{"compound": "rhombohedral InGaSSe", "space_group": "R3m", "system": "free-standing 2D crystal, 2 layers", "method": "PBE+D3(BJ)", "energy of cleavage [J/m²]": 0.3}
{"compound": "monoclinic Sn2Pt2S7Se", "space_group": "Cm", "system": "free-standing 2D crystal, 2 layers", "method": "r2SCAN+D3(BJ)", "energy of cleavage [J/m²]": 0.3}